Relaxed structures from a DFT study of In on Zn's site at the Zn core of the 30° Shockley partial in ZnSe (F-43m)

They can include metastable forms and reference structures, such as a clean host or a free molecule. Learned potentials proposed many of the starting structures, and made any amorphous part.

The defect in the dipole's cell (InSe288Zn287, charge -1), relaxed in r2SCAN:
576
Lattice="21.4935 -19.6491 0.9503 20.2659 19.6491 -1.1305 0 0 16.0278" pbc="T T T"
Zn 27.245 10.249 -0.512
Se 13.337 12.677 -0.458
Se 27.237 12.68 -0.48
Se 15.693 6.114 -0.384
Zn 24.971 6.963 -0.403
Se 17.987 9.388 -0.387
Se 24.941 9.405 -0.426
Zn 13.322 10.198 -0.449
Zn 20.303 10.21 -0.379
Se 20.31 12.664 -0.362
Zn 15.668 13.476 -0.379
Zn 22.629 13.497 -0.387
Zn 22.741 3.679 -0.261
Se 22.672 6.128 -0.347
Zn 18.005 6.929 -0.349
Se 22.661 15.945 -0.32
Zn 18.047 16.767 -0.278
Zn 20.619 0.406 -0.085
Se 25.299 -0.419 -0.048
Zn 13.695 0.391 -0.033
Zn 27.603 0.416 -0.049
Se 16.162 -3.69 0.146
Zn 18.449 -2.864 0.082
Zn 25.427 -2.875 0.114
Se 30.074 -3.733 0.203
Se 13.916 -6.967 0.334
Zn 30.137 -6.194 0.307
Zn 11.543 -2.865 0.289
Zn 32.388 -2.926 0.32
Zn 9.289 -6.15 0.547
Se 9.271 -3.733 0.616
Se 37.201 -3.706 0.649
Zn 4.721 -2.856 0.749
Se 39.636 -0.418 0.811
Se 4.801 -0.406 0.856
Zn 37.346 0.431 0.871
Zn 2.535 0.424 0.953
Zn 9.392 0.277 1.051
Se 37.583 2.878 1.087
Zn 5.126 3.672 1.195
Zn 33.068 3.816 1.28
Se 33.074 6.237 1.289
Se 9.821 2.76 1.366
Zn 7.523 6.894 1.397
Se 30.773 3.013 1.476
Se 12.168 6.046 1.53
Zn 28.432 7.007 1.469
Se 28.413 9.438 1.477
Zn 26.087 13.504 1.537
Zn 12.176 3.537 1.587
Se 26.144 6.146 1.595
Zn 14.48 6.89 1.603
Se 14.492 9.369 1.554
Se 21.469 9.394 1.622
Zn 16.811 10.192 1.61
Zn 23.779 10.223 1.583
Se 16.83 12.658 1.62
Se 23.773 12.666 1.606
Zn 19.154 13.48 1.643
Zn 31.147 0.613 1.698
Se 16.961 2.852 1.722
Se 23.919 2.856 1.749
Zn 19.259 3.669 1.744
Zn 26.199 3.703 1.666
Se 19.191 6.124 1.66
Zn 21.498 6.943 1.653
Se 19.198 15.938 1.71
Zn 21.529 16.776 1.694
Se 21.796 -0.416 1.933
Zn 17.151 0.401 1.914
Zn 24.083 0.408 1.913
Se 14.883 -0.424 1.971
Se 28.871 -0.359 1.985
Se 24.256 -16.771 2.11
Zn 19.639 -15.942 2.143
Se 19.63 -3.678 2.095
Se 26.639 -3.666 2.139
Zn 14.972 -2.867 2.138
Zn 21.931 -2.867 2.08
Se 19.706 -13.488 2.217
Se 26.664 -13.508 2.224
Zn 22.029 -12.671 2.192
Se 22.042 -10.213 2.212
Zn 24.364 -9.406 2.224
Se 17.384 -6.939 2.231
Se 24.352 -6.942 2.188
Zn 19.689 -6.126 2.179
Zn 26.674 -6.138 2.227
Zn 28.955 -2.829 2.179
Zn 15.126 -12.629 2.304
Se 29.021 -10.267 2.311
Se 15.107 -10.196 2.337
Zn 17.416 -9.381 2.253
Se 31.342 -6.952 2.331
Zn 12.747 -6.135 2.339
Se 12.703 -3.715 2.287
Zn 31.341 -9.44 2.392
Zn 33.648 -6.073 2.449
Se 33.624 -3.554 2.435
Zn 10.46 -9.391 2.49
Se 10.445 -6.966 2.534
Zn 8.131 -2.827 2.628
Zn 36.011 -2.842 2.621
Se 5.827 -3.715 2.734
Se 36.08 -0.37 2.836
Zn 40.839 0.421 2.809
In 33.489 0.518 2.839
Se 1.361 -0.413 2.943
Zn 6.015 0.365 2.864
Se 8.224 -0.467 2.977
Zn 36.541 3.79 3.112
Se 6.268 2.838 3.197
Se 34.216 3.083 3.306
Zn 31.912 7.032 3.311
Zn 8.668 3.502 3.382
Se 8.677 6.031 3.403
Zn 29.597 3.808 3.466
Se 29.6 6.227 3.473
Zn 10.992 6.877 3.51
Se 11.005 9.369 3.456
Zn 13.318 10.21 3.531
Zn 27.247 10.249 3.493
Se 13.328 12.696 3.501
Se 27.238 12.68 3.526
Se 13.437 2.801 3.63
Se 15.691 6.108 3.615
Zn 24.973 6.965 3.6
Se 17.987 9.387 3.615
Se 24.943 9.407 3.581
Zn 20.303 10.209 3.625
Se 20.311 12.663 3.641
Zn 15.662 13.49 3.61
Zn 22.63 13.496 3.617
Se 27.36 2.882 3.684
Zn 15.731 3.641 3.697
Zn 22.742 3.682 3.74
Se 22.674 6.131 3.659
Zn 18.003 6.926 3.653
Se 22.662 15.944 3.684
Zn 18.045 16.772 3.71
Se 20.449 2.858 3.761
Se 11.442 -0.509 3.859
Se 18.331 -0.412 3.935
Se 25.263 -0.419 3.935
Zn 20.615 0.409 3.919
Zn 27.529 0.44 3.872
Zn 13.652 0.327 3.977
Se 20.775 -16.774 4.134
Zn 23.11 -15.948 4.114
Se 23.12 -3.677 4.098
Zn 18.446 -2.86 4.088
Zn 25.431 -2.874 4.118
Se 23.176 -13.488 4.192
Zn 25.51 -12.685 4.22
Zn 18.59 -12.633 4.231
Se 25.529 -10.217 4.232
Zn 20.894 -9.386 4.218
Se 20.865 -6.936 4.186
Se 27.857 -6.945 4.245
Zn 16.211 -6.119 4.235
Zn 23.178 -6.133 4.184
Se 16.155 -3.68 4.151
Se 30.184 -3.632 4.229
Se 16.274 -13.428 4.304
Se 18.579 -10.19 4.254
Zn 13.941 -9.383 4.35
Zn 27.86 -9.424 4.294
Se 13.914 -6.953 4.338
Zn 30.178 -6.127 4.318
Zn 11.56 -2.843 4.327
Se 11.627 -10.19 4.482
Zn 9.286 -6.133 4.556
Se 9.269 -3.724 4.613
Se 37.191 -3.689 4.609
Zn 32.533 -2.95 4.565
Zn 4.722 -2.858 4.757
Se 39.649 -0.414 4.79
Zn 37.36 0.439 4.831
Se 4.803 -0.408 4.874
Zn 2.54 0.425 4.954
Se 37.606 2.879 5.095
Se 32.757 -0.528 5.232
Zn 5.115 3.678 5.185
Zn 33.073 3.863 5.304
Se 33.057 6.272 5.329
Se 9.902 2.766 5.439
Zn 7.516 6.908 5.371
Zn 30.744 0.652 5.53
Se 30.767 3.024 5.49
Se 12.188 6.089 5.534
Zn 28.424 7.02 5.485
Se 14.494 9.386 5.545
Se 28.411 9.447 5.49
Zn 26.094 13.509 5.543
Zn 12.209 3.606 5.585
Se 26.14 6.153 5.605
Zn 14.501 6.912 5.601
Se 21.47 9.398 5.628
Zn 16.813 10.2 5.609
Zn 23.781 10.228 5.589
Se 16.828 12.665 5.61
Se 23.778 12.673 5.613
Zn 19.154 13.483 5.643
Se 16.956 2.854 5.723
Zn 19.255 3.671 5.748
Zn 26.186 3.712 5.674
Se 19.189 6.126 5.665
Zn 21.496 6.946 5.658
Se 19.196 15.94 5.702
Zn 21.526 16.776 5.695
Zn 10.275 0.278 5.769
Se 23.913 2.859 5.756
Se 21.794 -0.414 5.937
Zn 17.149 0.405 5.924
Zn 24.08 0.415 5.918
Se 14.883 -0.426 5.987
Se 28.677 -0.41 5.952
Se 24.251 -16.768 6.114
Se 19.629 -3.675 6.1
Se 26.637 -3.676 6.147
Zn 21.931 -2.864 6.087
Zn 19.66 -15.938 6.152
Se 19.714 -13.485 6.225
Se 26.66 -13.502 6.224
Zn 22.037 -12.668 6.202
Se 22.049 -10.211 6.221
Zn 24.371 -9.406 6.234
Se 17.385 -6.936 6.237
Se 24.356 -6.943 6.196
Zn 19.691 -6.123 6.186
Zn 26.678 -6.146 6.24
Zn 14.98 -2.865 6.157
Zn 28.962 -2.883 6.197
Zn 15.124 -12.62 6.322
Se 29.017 -10.257 6.307
Se 15.105 -10.188 6.347
Zn 17.417 -9.377 6.263
Se 31.352 -6.963 6.339
Se 12.713 -3.727 6.305
Zn 31.339 -9.449 6.396
Zn 12.749 -6.146 6.355
Zn 10.458 -9.387 6.501
Se 10.443 -6.965 6.539
Zn 33.697 -6.211 6.494
Se 33.754 -3.747 6.546
Zn 8.162 -2.86 6.648
Se 5.841 -3.705 6.742
Zn 36.088 -2.899 6.651
Zn 40.85 0.422 6.797
Se 1.368 -0.414 6.941
Se 8.213 -0.44 6.904
Se 36.281 -0.43 6.865
Zn 5.98 0.439 6.872
Zn 34.067 0.506 7.027
Zn 36.494 3.736 7.108
Se 6.276 2.88 7.194
Se 34.172 2.928 7.258
Zn 31.898 7.054 7.347
Zn 8.674 3.618 7.369
Se 8.667 6.098 7.397
Zn 29.576 3.809 7.513
Se 29.593 6.224 7.484
Zn 11.001 6.881 7.524
Se 11.007 9.368 7.466
Zn 27.247 10.249 7.509
Se 13.364 12.63 7.549
Se 27.237 12.68 7.537
Se 13.448 2.83 7.636
Se 15.692 6.115 7.621
Zn 24.968 6.969 7.611
Se 17.984 9.39 7.619
Se 24.941 9.41 7.59
Zn 13.334 10.162 7.557
Zn 20.3 10.211 7.631
Se 20.306 12.666 7.645
Zn 15.686 13.458 7.628
Zn 22.626 13.497 7.623
Se 27.345 2.887 7.696
Zn 15.751 3.652 7.71
Zn 22.736 3.686 7.75
Se 22.67 6.133 7.667
Zn 18.004 6.93 7.661
Se 22.657 15.946 7.688
Zn 18.08 16.756 7.728
Se 20.444 2.859 7.767
Se 11.451 -0.464 7.94
Se 18.33 -0.414 7.941
Se 25.241 -0.423 7.949
Zn 20.611 0.411 7.923
Zn 27.492 0.458 7.933
Zn 13.695 0.39 7.981
Se 20.784 -16.775 8.144
Zn 23.117 -15.948 8.125
Se 23.118 -3.68 8.104
Zn 18.447 -2.861 8.095
Zn 25.43 -2.879 8.129
Se 23.183 -13.488 8.202
Zn 18.573 -12.656 8.236
Zn 25.518 -12.687 8.231
Se 25.534 -10.219 8.242
Zn 20.886 -9.395 8.224
Se 20.862 -6.942 8.193
Zn 16.212 -6.125 8.244
Zn 23.175 -6.137 8.191
Se 16.16 -3.686 8.161
Se 30.211 -3.627 8.233
Se 16.255 -13.473 8.309
Se 18.571 -10.208 8.26
Zn 27.867 -9.431 8.307
Se 27.868 -6.949 8.254
Zn 30.192 -6.126 8.324
Zn 11.542 -2.865 8.305
Zn 13.94 -9.386 8.364
Se 13.916 -6.958 8.351
Se 11.62 -10.176 8.501
Zn 32.574 -2.92 8.534
Zn 9.289 -6.149 8.565
Se 9.269 -3.733 8.631
Se 37.241 -3.727 8.644
Zn 4.718 -2.857 8.76
Se 39.739 -0.434 8.811
Se 4.801 -0.407 8.866
Se 32.772 -0.434 8.88
Zn 37.479 0.422 8.862
Zn 2.535 0.425 8.96
Zn 9.387 0.275 9.063
Se 37.604 2.871 9.091
Zn 5.125 3.671 9.208
Zn 33.088 3.811 9.284
Se 33.065 6.226 9.319
Se 9.818 2.756 9.379
Zn 7.521 6.892 9.409
Zn 30.773 0.654 9.514
Se 30.77 3.023 9.509
Se 12.168 6.037 9.542
Zn 28.427 7.001 9.513
Se 28.41 9.433 9.503
Zn 12.174 3.53 9.601
Se 26.135 6.154 9.616
Zn 14.483 6.873 9.617
Se 14.497 9.346 9.569
Se 21.463 9.396 9.635
Zn 16.812 10.18 9.624
Zn 23.774 10.224 9.599
Se 16.836 12.645 9.635
Se 23.768 12.668 9.62
Zn 26.082 13.505 9.552
Se 16.959 2.853 9.736
Zn 26.178 3.717 9.698
Se 19.188 6.125 9.673
Zn 21.494 6.945 9.669
Zn 19.158 13.474 9.659
Se 19.208 15.931 9.73
Zn 21.535 16.773 9.711
Se 23.905 2.858 9.764
Zn 19.258 3.67 9.76
Se 21.774 -0.42 9.944
Se 28.708 -0.414 9.946
Zn 17.151 0.402 9.93
Zn 24.052 0.411 9.93
Se 14.882 -0.424 9.987
Se 24.255 -16.77 10.125
Se 19.622 -3.682 10.107
Zn 21.921 -2.871 10.091
Zn 19.655 -15.941 10.156
Se 19.71 -13.489 10.231
Se 26.663 -13.508 10.238
Zn 22.033 -12.671 10.207
Se 22.045 -10.214 10.227
Zn 24.367 -9.408 10.239
Se 17.38 -6.946 10.245
Se 24.355 -6.945 10.201
Zn 19.684 -6.131 10.192
Zn 26.678 -6.147 10.243
Se 26.642 -3.676 10.15
Zn 14.971 -2.868 10.154
Zn 28.974 -2.896 10.207
Zn 15.122 -12.638 10.328
Se 29.019 -10.268 10.324
Zn 17.412 -9.388 10.269
Se 31.352 -6.964 10.347
Se 12.701 -3.716 10.303
Se 15.102 -10.206 10.354
Zn 31.338 -9.449 10.404
Zn 12.745 -6.135 10.358
Zn 10.454 -9.387 10.525
Zn 33.692 -6.202 10.491
Se 33.756 -3.736 10.523
Se 10.441 -6.964 10.556
Zn 36.09 -2.904 10.648
Zn 8.127 -2.828 10.643
Se 5.821 -3.714 10.749
Se 36.3 -0.44 10.826
Zn 40.869 0.418 10.841
Zn 34.078 0.495 10.778
Zn 6.009 0.362 10.879
Se 8.22 -0.468 10.991
Se 1.386 -0.418 10.963
Zn 36.488 3.722 11.11
Se 6.263 2.834 11.211
Se 34.18 2.902 11.24
Zn 8.664 3.497 11.396
Se 8.673 6.024 11.416
Zn 31.906 7.003 11.353
Se 29.599 6.178 11.5
Zn 10.989 6.866 11.523
Se 11.003 9.353 11.468
Zn 27.24 10.25 11.512
Se 13.357 12.627 11.547
Se 27.233 12.68 11.541
Se 13.436 2.798 11.645
Zn 29.602 3.748 11.576
Se 15.689 6.104 11.635
Zn 24.965 6.963 11.626
Se 17.984 9.384 11.635
Se 24.937 9.406 11.597
Zn 13.328 10.158 11.561
Zn 20.3 10.208 11.642
Zn 15.677 13.459 11.637
Zn 22.627 13.495 11.635
Se 27.342 2.877 11.7
Zn 15.73 3.638 11.714
Se 22.668 6.128 11.676
Zn 18 6.923 11.67
Se 20.308 12.662 11.662
Se 22.659 15.944 11.706
Zn 18.065 16.757 11.74
Se 20.446 2.854 11.779
Zn 22.739 3.679 11.765
Se 11.441 -0.51 11.873
Se 25.223 -0.433 11.94
Zn 20.616 0.405 11.944
Zn 27.477 0.447 11.919
Se 18.33 -0.416 11.953
Zn 13.65 0.324 11.993
Zn 23.109 -15.953 12.132
Se 23.104 -3.69 12.105
Zn 18.441 -2.864 12.104
Zn 25.413 -2.888 12.126
Se 20.774 -16.777 12.156
Se 23.175 -13.493 12.208
Zn 18.568 -12.664 12.244
Zn 25.508 -12.689 12.236
Se 25.528 -10.221 12.247
Zn 20.88 -9.402 12.23
Se 20.854 -6.95 12.198
Zn 23.166 -6.145 12.194
Se 16.152 -3.687 12.166
Se 30.216 -3.629 12.24
Se 16.253 -13.485 12.315
Se 18.565 -10.216 12.267
Zn 27.86 -9.426 12.309
Se 27.864 -6.949 12.258
Zn 16.206 -6.128 12.251
Zn 30.188 -6.119 12.331
Zn 11.558 -2.844 12.343
Zn 13.935 -9.398 12.369
Se 13.91 -6.966 12.354
Se 11.623 -10.216 12.504
Zn 32.591 -2.864 12.495
Zn 9.28 -6.132 12.576
Se 9.266 -3.723 12.628
Se 32.812 -0.414 12.592
Se 37.225 -3.726 12.657
Zn 4.719 -2.858 12.775
Se 39.688 -0.43 12.826
Se 4.802 -0.409 12.896
Zn 37.405 0.41 12.88
Zn 2.537 0.421 12.986
Se 37.581 2.859 13.107
Zn 5.112 3.672 13.201
Zn 33.055 3.719 13.31
Se 33.063 6.157 13.324
Zn 7.513 6.9 13.384
Se 9.9 2.765 13.452
Se 30.772 2.86 13.527
Zn 28.425 7.006 13.503
Se 28.408 9.436 13.5
Zn 12.208 3.604 13.6
Se 12.186 6.086 13.55
Se 26.139 6.139 13.622
Zn 14.501 6.906 13.626
Se 14.495 9.378 13.586
Se 21.467 9.395 13.644
Zn 16.814 10.194 13.634
Zn 23.777 10.227 13.606
Se 16.83 12.659 13.649
Se 23.776 12.671 13.629
Zn 26.091 13.51 13.558
Se 16.955 2.851 13.741
Zn 26.192 3.695 13.716
Se 19.187 6.123 13.682
Zn 21.494 6.944 13.677
Zn 19.154 13.48 13.669
Se 19.195 15.937 13.743
Zn 21.524 16.776 13.721
Zn 10.274 0.278 13.783
Zn 30.851 0.412 13.79
Se 23.914 2.848 13.776
Zn 19.255 3.668 13.766
Se 28.624 -0.45 13.909
Zn 17.15 0.402 13.942
Se 14.883 -0.429 14.003
Se 21.803 -0.419 13.96
Zn 24.098 0.401 13.959
Se 24.247 -16.773 14.134
Se 19.625 -3.684 14.113
Se 26.595 -3.708 14.147
Zn 21.927 -2.871 14.101
Zn 19.635 -15.952 14.169
Se 19.701 -13.499 14.24
Se 26.656 -13.509 14.239
Zn 22.024 -12.681 14.215
Se 22.034 -10.224 14.234
Zn 24.357 -9.422 14.246
Se 17.378 -6.953 14.25
Se 24.335 -6.962 14.206
Zn 26.655 -6.171 14.244
Zn 19.683 -6.133 14.199
Zn 14.979 -2.869 14.171
Zn 28.911 -2.906 14.18
Zn 15.106 -12.662 14.333
Se 29.012 -10.269 14.321
Zn 17.404 -9.397 14.275
Se 12.713 -3.731 14.318
Se 15.096 -10.224 14.359
Zn 31.335 -9.46 14.404
Se 31.34 -6.98 14.351
Zn 12.747 -6.151 14.368
Zn 10.455 -9.396 14.516
Zn 33.678 -6.21 14.484
Se 33.734 -3.749 14.492
Se 10.442 -6.972 14.552
Zn 8.161 -2.858 14.664
Zn 36.065 -2.91 14.661
Zn 33.942 0.387 14.738
Se 5.841 -3.704 14.758
Se 8.214 -0.439 14.921
Se 36.206 -0.444 14.86
Zn 5.981 0.439 14.89
Zn 40.831 0.415 14.852
Se 1.355 -0.415 14.974
Zn 36.441 3.698 15.121
Se 6.278 2.88 15.209
Se 34.152 2.819 15.287
Zn 31.906 7.015 15.328
Zn 8.675 3.619 15.384
Se 8.668 6.099 15.411
Zn 29.618 3.77 15.499
Se 29.6 6.199 15.483
Zn 11.002 6.887 15.539
Se 11.005 9.375 15.48
Se 13.448 2.83 15.65
Se 27.372 2.857 15.71
Zn 15.751 3.651 15.727
Se 31.964 -0.552 15.801
Se 20.448 2.855 15.783
Se 11.453 -0.464 15.952
Se 18.336 -0.416 15.957
Zn 23.105 -15.956 16.142
Se 23.116 -3.682 16.118
Se 20.769 -16.781 16.163
Se 23.171 -13.498 16.215
Zn 18.557 -12.671 16.25
Zn 25.507 -12.703 16.245
Zn 20.877 -9.402 16.237
Se 20.856 -6.948 16.206
Zn 23.169 -6.139 16.204
Se 16.242 -13.502 16.322
Se 18.562 -10.22 16.273
Se 25.515 -10.239 16.255
Zn 27.847 -9.464 16.321
Se 27.821 -6.994 16.265
Zn 16.211 -6.129 16.256
Zn 13.938 -9.397 16.37
Se 11.624 -10.206 16.499
